First-principles data

r2SCAN+rVV10 predicts that monoclinic C6H16Cl2GeP2 (C2/c) has an elastic stiffness constant C46 of -1.6 GPa.

r2SCAN shifted to the HSE06 gap gives magnesite (MgCO3) a zero-frequency electronic refractive index of 1.64, an electronic contribution to the dielectric constant of 2.68, a n(589 nm) of 1.65, a long-wavelength birefringence of 0.189, a Δn(589 nm) of 0.198 and an Abbe number Vd of 73. Measurements on MgCO3 (R-3c) find a refractive index of 1.65 (magnesite, orientation-averaged, visible, relative to air) and a size of the birefringence of 0.202 (magnesite, single crystal, at 589 nm).

r²SCAN gives tetragonal Sr2Pt4Zn3Al (P-4m2) a ΔEf of -0.83 eV/atom.

r2SCAN+rVV10 gives monoclinic Rb2Li2ThS4 (C2/m) an average volume per atom of 25.2 Å³/atom.

r²SCAN predicts that monoclinic Au2F5 (C2/c) has a ΔEf of -1.03 eV/atom.

r²SCAN gives trigonal PdAgSn2 (P-3m1) a bulk modulus B of 85 GPa.

r²SCAN predicts that tetragonal CaAg2Si2 (I4/mmm) has an elastic stiffness constant C11 of 143 GPa, an elastic stiffness constant C12 of 39.1 GPa, an elastic stiffness constant C13 of 61.7 GPa, an elastic stiffness constant C33 of 153 GPa, an elastic stiffness constant C44 of 49.0 GPa and an elastic stiffness constant C66 of 34.9 GPa.

r²SCAN gives tetragonal YIr2Al2 (I4/mmm) an imaginary part of the dielectric constant due to interband transitions at 0.5 eV of 45, an imaginary part of the dielectric constant due to interband transitions at 0.75 eV of 34, an imaginary part of the dielectric constant due to interband transitions at 1 eV of 32, an imaginary part of the dielectric constant due to interband transitions at 1.25 eV of 28, an imaginary part of the dielectric constant due to interband transitions at 1.5 eV of 24 and an imaginary part of the dielectric constant due to interband transitions at 2 eV of 19.

r²SCAN predicts that triclinic Ac2CrTeO8 (P-1) has a magnitude of ms(Cr) with SOC of 1.66 Bohr magnetons.

r2SCAN+rVV10 gives monoclinic SeBrCl3 (Cc) a density of states effective mass for electrons of 2.5 m0, an effective conduction band density of states (300 K) of 9.8e+19 per cm³, a gap to the next-higher conduction band of 0.00 eV, a hole effective mass of 2.0 m0, a m*_DOS,h of 2.0 m0 and an effective density of states in the valence band at 300 K of 6.9e+19 per cm³.

r2SCAN+rVV10 gives TiNb2S6 (C2/m) an average imaginary part of the interband relative permittivity (800–2500 nm) of 8.5.

r2SCAN+U gives tetragonal MnZrTaO6 (P42nm) a dNN(Ta–O) of 1.92 Å, a dNN(Mn–O) of 1.96 Å and a dNN(Zr–O) of 2.08 Å.

r²SCAN gives hexagonal LaY3 (P63/mmc) a volume-normalized absorption cross section of a small nanosphere in water (400–700 nm) of 18 μm²/μm³ and a volume-normalized absorption cross section of a small nanosphere in water (700–1350 nm) of 5.8 μm²/μm³.

r²SCAN predicts that RbKH2Cl4 (I422) has a density of states effective mass for electrons of 0.44 m0, an effective conduction band density of states (300 K) of 7.2e+18 per cm³, a gap to the next-higher conduction band of 1.28 eV, a hole effective mass of 1.9 m0, a m*_DOS,h of 9.5 m0 and an effective density of states in the valence band at 300 K of 7.4e+20 per cm³.

r²SCAN gives orthorhombic SrNiRh (Imma) an average volume per atom of 17.8 Å³/atom.

r2SCAN+rVV10 shifted to the HSE06 gap predicts that monoclinic TlUSe2Cl (P21/m) has a calculated optical absorption onset relative to Eg of 0.13 eV, an optical absorption edge at 10 μm⁻¹ (direct transitions only) of 3.27 eV, an α_direct at λ = 589 nm of 0.00 per μm and an ideal PCE at 0.5 μm absorber thickness (direct transitions only) of 11.7 %.